Simulation summary

Within r2SCAN ΔSCF on r2SCAN+rVV10 geometries, an I atom (in I3Ti; bonded to Ti) of reacted TiI4 (split into I3Ti (on Si) and I (on Si)) on bare (100)-oriented silicon surface with asymmetric dimers in a primitive (2×2) pattern (adsorbed at a surface density of 0.85 × 10¹⁴ per cm²) (remark: its lab check passed, but had no case like this; other products may be lower; less sure, as electrons probably drifted into a level that the hole pulls down) is found to have a core-level I 3d5/2 binding energy (from the vacuum level of the adsorbate-free surface, calibrated to one measured line) of 624.60 eV.

An I atom (bonded to 3 Ru of the surface) of reacted HI (split into I (on Ru) and H (on Ru)) on bare Ru(0001) slab (adsorbed at a surface density of 0.99 × 10¹⁴ per cm²) was studied in RPBE ΔSCF on r2SCAN+rVV10 geometries (remark: its lab check passed, but had no case like this; other products may be lower), where its core-level I 3d5/2 binding energy (from the Fermi level, calibrated to one measured line) equals 619.99 eV.

An I atom (bonded to 3 Ir of the surface) of reacted HfI4 (split into HfI3 (on Ir) and I (on Ir)) on bare Ir(111) (coverage 0.98 per nm²) was studied in RPBE ΔSCF on r2SCAN+rVV10 geometries (remark: its lab check passed, but had no case like this; other products may be lower), where its core-level I 3d5/2 binding energy (from the Fermi level, calibrated to one measured line) equals 619.87 eV.

Within r2SCAN ΔSCF on r2SCAN+rVV10 geometries, an I atom (bonded to Al of the surface) of reacted HI (split into I (on Al) and H (on O)) on bare α-Al2O3(0001) (coverage 0.73 per nm²) (remark: its lab check passed, but had no case like this; other products may be lower) is found to have a core-level I 3d5/2 binding energy (from the vacuum level of the adsorbate-free surface, calibrated to one measured line) of 624.34 eV.

Within RPBE ΔSCF on r2SCAN+rVV10 geometries, an I atom (bonded to Zr, and to 3 Cu of the surface; one of 2 alike) of intact adsorbed ZrI4 on bare Cu(111) slab (adsorbed at a surface density of 1.14 × 10¹⁴ per cm²) (remark: its lab check passed, but had no case like this) is found to have a core-level I 3d5/2 binding energy (from the Fermi level, calibrated to one measured line) of 619.85 eV.

An I atom (in H2ISi; bonded to Si, and to Ta of the surface) of reacted SiH2I2 (split into H2ISi (on Ta) and I (on Ta)) on distorted, bare (100) slab of cubic TaN (adsorbed at a surface density of 0.65 × 10¹⁴ per cm²) was studied in PBEsol ΔSCF on r2SCAN+rVV10 geometries (remark: its lab check passed, but had no case like this; the thin slab distorts; the surface is metastable, as it has a lower form; the slab is probably too thin, so it may be 0.4 eV off; other products may be lower), where its core-level I 3d5/2 binding energy (from the Fermi level, calibrated to one measured line) equals 620.30 eV.

An I atom (bonded to Si; accepting an H bond from N) of intact adsorbed SiH2I2 on β-Si3N4(0001) with 6.0 NH2 and 6.0 NH per nm² (coverage 0.67 per nm²) was studied in HSE06 ΔSCF on r2SCAN+rVV10 geometries (remark: its lab check passed, but had no case like this), where its core-level I 3d5/2 binding energy (from the vacuum level of the adsorbate-free surface, calibrated to one measured line) equals 622.56 eV.

An I atom (in HfI4; bonded to Hf; one of 3 alike) of reacted HfI4 (inserted into a surface Si-O bond) on dried amorphous SiO2 surface with strained, exposed Si and a free OH density of 1.4 nm⁻² (adsorbed at a surface density of 0.69 × 10¹⁴ per cm²) was studied in r2SCAN ΔSCF on r2SCAN+rVV10 geometries (remark: its lab check passed, but had no case like this; one small patch, and a learned potential made the glass; the surface is metastable, as it has a lower form; other products may be lower), where its core-level I 3d5/2 binding energy (from the vacuum level of the adsorbate-free surface, calibrated to one measured line) equals 625.30 eV.